r2SCAN+rVV10//rev-vdW-DF2 predicts that the elementary step BH2N(C(CH3)(NCH3))(CH3)* → BH2* + Me-amd* on the (0001) surface of ruthenium (Me-amd: N,N'-dimethylacetamidinate) (remark: the same calculation in rev-vdW-DF2 missed its lab check; a lower, chelated state may have been missed) has an energy barrier for the surface reaction from the adsorbed initial state of 0.94 eV.